TaCrO$_{4}$ (space group I4$_{1}$md) was studied in PBE, where its net magnetic moment μ equals 0.00 Bohr magnetons per atom.
Within r²SCAN+U, Ti$_{2}$CaO$_{4}$ (space group Cmcm) is found to have a net magnetic moment μ of 0.00 Bohr magnetons per atom.
BeV$_{2}$B$_{2}$ (space group P4/mbm) was studied in r²SCAN, where its net magnetic moment μ equals 0.00 Bohr magnetons per atom.
Mn$_{9}$O$_{8}$F$_{2}$ (space group Amm2) was studied in r²SCAN+U, where its net magnetic moment μ equals 0.26 Bohr magnetons per atom.